Calculated properties

compound  system  method  remark  m_loc(Rh), q = -2, PAW-sphere projection [Bohr magnetons]
c-BN  rhodium-for-boron substitution (Rh_B)  r²SCAN  the spin is unsure  1.13